{"compound": "Ba₂VBr₆ (barium vanadium bromide)", "space_group": "P2₁/c, No. 14", "method": "r2SCAN+U+rVV10", "average Bader volume of Ba [Å^3]": 26.8, "average Bader volume of V [Å^3]": 12.2, "average Bader volume of Br [Å^3]": 36.3}
{"compound": "Li8CdTl3", "space_group": "Cm", "method": "r2SCAN", "average Bader volume of Li [Å^3]": 4.1, "average Bader volume of Cd [Å^3]": 44.9, "average Bader volume of Tl [Å^3]": 49.1}
{"compound": "Y-Mg-Ni compound Y₃MgNi", "space_group": "P2₁/m, No. 11", "method": "r2SCAN", "average Bader volume of Y [Å^3]": 24.8, "average Bader volume of Mg [Å^3]": 34.1, "average Bader volume of Ni [Å^3]": 25.5}
{"compound": "moganite-type AlPO₄", "space_group": "P2/c, No. 13", "method": "r2SCAN", "average Bader volume of Al [Å^3]": 3.5, "average Bader volume of P [Å^3]": 2.6, "average Bader volume of O [Å^3]": 17.8}
{"compound": "parawollastonite (CaSiO₃)", "space_group": "P2₁/c, No. 14", "method": "r2SCAN", "average Bader volume of Ca [Å^3]": 12.1, "average Bader volume of Si [Å^3]": 2.8, "average Bader volume of O [Å^3]": 17.1}
{"compound": "CsNb₂PS₁₀", "space_group": "Pc, No. 7", "method": "r2SCAN+rVV10", "average Bader volume of Cs [Å^3]": 37.8, "average Bader volume of Nb [Å^3]": 12.1, "average Bader volume of P [Å^3]": 9.7, "average Bader volume of S [Å^3]": 26.9}
{"compound": "AuBi3", "space_group": "P21/m", "method": "r2SCAN+rVV10", "average Bader volume of Au [Å^3]": 24.7, "average Bader volume of Bi [Å^3]": 29.8}
{"compound": "Sr₂Rh₃Sb₄ (strontium rhodium antimonide)", "space_group": "Fmmm, No. 69", "method": "r2SCAN", "average Bader volume of Sr [Å^3]": 19.4, "average Bader volume of Rh [Å^3]": 21.2, "average Bader volume of Sb [Å^3]": 28.6}
{"compound": "Ba-Ag compound BaAg₂", "space_group": "P6/mmm, No. 191", "method": "r2SCAN", "average Bader volume of Ba [Å^3]": 29.0, "average Bader volume of Ag [Å^3]": 30.1}
{"compound": "CsLaI₄ (cesium lanthanum iodide)", "space_group": "Cmc2₁, No. 36", "method": "r2SCAN+rVV10", "average Bader volume of Cs [Å^3]": 41.6, "average Bader volume of La [Å^3]": 23.2, "average Bader volume of I [Å^3]": 55.6}
{"compound": "Ni-Zn-Ga compound Ni₄Zn₃Ga₂", "space_group": "C2/m, No. 12", "method": "r2SCAN", "average Bader volume of Ni [Å^3]": 12.2, "average Bader volume of Zn [Å^3]": 11.5, "average Bader volume of Ga [Å^3]": 12.2}
{"compound": "CuFe₂Cl₆ (copper iron chloride)", "space_group": "Cc, No. 9", "method": "r2SCAN+U+rVV10", "average Bader volume of Cu [Å^3]": 12.6, "average Bader volume of Fe [Å^3]": 12.9, "average Bader volume of Cl [Å^3]": 29.4}
{"compound": "W₃O₆(P₂O₇)", "space_group": "P2₁/m, No. 11", "method": "r2SCAN+U", "average Bader volume of W [Å^3]": 9.4, "average Bader volume of P [Å^3]": 2.8, "average Bader volume of O [Å^3]": 15.6}
{"compound": "Ag-Zn-Al compound AgZnAl₂", "space_group": "C2/m, No. 12", "method": "r2SCAN", "average Bader volume of Ag [Å^3]": 21.0, "average Bader volume of Zn [Å^3]": 16.8, "average Bader volume of Al [Å^3]": 13.0}
{"compound": "C28H22Ag2Cl2O8", "space_group": "P-1", "method": "r2SCAN+rVV10", "average Bader volume of Ag [Å^3]": 19.1, "average Bader volume of H [Å^3]": 6.2, "average Bader volume of C [Å^3]": 10.5, "average Bader volume of O [Å^3]": 16.4, "average Bader volume of Cl [Å^3]": 5.4}
{"compound": "BaSr5Zn6", "space_group": "Cmmm", "method": "r2SCAN", "average Bader volume of Ba [Å^3]": 30.1, "average Bader volume of Sr [Å^3]": 22.3, "average Bader volume of Zn [Å^3]": 36.5}
{"compound": "Mg-Pd-In-Ga compound Mg₅PdIn₂Ga₂", "space_group": "P4/mbm, No. 127", "method": "r2SCAN", "average Bader volume of Mg [Å^3]": 7.5, "average Bader volume of Pd [Å^3]": 38.2, "average Bader volume of In [Å^3]": 32.0, "average Bader volume of Ga [Å^3]": 33.8}
{"compound": "Zr-Ti-Bi compound ZrTi₂Bi", "space_group": "Cmcm, No. 63", "method": "r2SCAN", "average Bader volume of Zr [Å^3]": 18.6, "average Bader volume of Ti [Å^3]": 16.2, "average Bader volume of Bi [Å^3]": 32.5}
{"compound": "SrCrO₄ (strontium chromium oxide)", "space_group": "Cmcm, No. 63", "method": "r2SCAN", "average Bader volume of Sr [Å^3]": 16.9, "average Bader volume of Cr [Å^3]": 7.0, "average Bader volume of O [Å^3]": 17.3}
{"compound": "SrHg2CdF8", "space_group": "I-4m2", "method": "r2SCAN", "average Bader volume of Sr [Å^3]": 15.8, "average Bader volume of Hg [Å^3]": 17.4, "average Bader volume of Cd [Å^3]": 14.1, "average Bader volume of F [Å^3]": 13.4}
{"compound": "Ag-In compound AgIn₅", "space_group": "Cmmm, No. 65", "method": "r2SCAN", "average Bader volume of Ag [Å^3]": 22.4, "average Bader volume of In [Å^3]": 24.6}
{"compound": "SrUCl₆ (strontium uranium chloride)", "space_group": "R3̄, No. 148", "method": "r2SCAN+U", "average Bader volume of Sr [Å^3]": 19.4, "average Bader volume of U [Å^3]": 19.1, "average Bader volume of Cl [Å^3]": 35.3}
{"compound": "C15H11Br2MnN3", "space_group": "C2/c", "method": "r2SCAN+rVV10", "average Bader volume of Mn [Å^3]": 12.6, "average Bader volume of C [Å^3]": 10.0, "average Bader volume of N [Å^3]": 13.5, "average Bader volume of H [Å^3]": 6.1, "average Bader volume of Br [Å^3]": 42.6}
{"compound": "La₂Pd₄AuAs₃ (lanthanum palladium gold arsenide)", "space_group": "P4̄m2, No. 115", "method": "r2SCAN", "average Bader volume of La [Å^3]": 21.8, "average Bader volume of Pd [Å^3]": 18.9, "average Bader volume of Au [Å^3]": 21.3, "average Bader volume of As [Å^3]": 19.8}
{"compound": "ordered Mg₀.₇₅Zn₀.₂₅O", "space_group": "Cmmm, No. 65", "method": "r2SCAN", "average Bader volume of Mg [Å^3]": 4.5, "average Bader volume of Zn [Å^3]": 8.5, "average Bader volume of O [Å^3]": 13.3}
{"compound": "La-Ir-Ag compound La₈Ir₄Ag", "space_group": "C2/m, No. 12", "method": "r2SCAN", "average Bader volume of La [Å^3]": 27.9, "average Bader volume of Ir [Å^3]": 35.7, "average Bader volume of Ag [Å^3]": 39.2}
{"compound": "BaPtO3", "space_group": "C2/m", "method": "r2SCAN", "average Bader volume of Ba [Å^3]": 22.7, "average Bader volume of Pt [Å^3]": 12.8, "average Bader volume of O [Å^3]": 12.5}
{"compound": "Ca-Fe-Ga compound CaFe₆Ga₆", "space_group": "Immm, No. 71", "method": "r2SCAN", "average Bader volume of Ca [Å^3]": 12.1, "average Bader volume of Fe [Å^3]": 13.1, "average Bader volume of Ga [Å^3]": 16.2}
{"compound": "Ti₃VC₂Sb₂", "space_group": "P3m1, No. 156", "method": "r2SCAN", "average Bader volume of Ti [Å^3]": 9.6, "average Bader volume of V [Å^3]": 9.6, "average Bader volume of C [Å^3]": 13.6, "average Bader volume of Sb [Å^3]": 25.4}
{"compound": "V-Pd-Al compound VPd₁₄Al", "space_group": "P4/mmm, No. 123", "method": "r2SCAN", "average Bader volume of V [Å^3]": 9.9, "average Bader volume of Pd [Å^3]": 15.6, "average Bader volume of Al [Å^3]": 6.6}
{"compound": "AgHgSBr", "space_group": "Pmma", "method": "r2SCAN+rVV10", "average Bader volume of Ag [Å^3]": 21.8, "average Bader volume of Hg [Å^3]": 23.8, "average Bader volume of S [Å^3]": 24.7, "average Bader volume of Br [Å^3]": 33.8}
{"compound": "Mg-Au-In compound Mg₆Au₅In", "space_group": "Immm, No. 71", "method": "r2SCAN", "average Bader volume of Mg [Å^3]": 5.9, "average Bader volume of Au [Å^3]": 31.1, "average Bader volume of In [Å^3]": 27.2}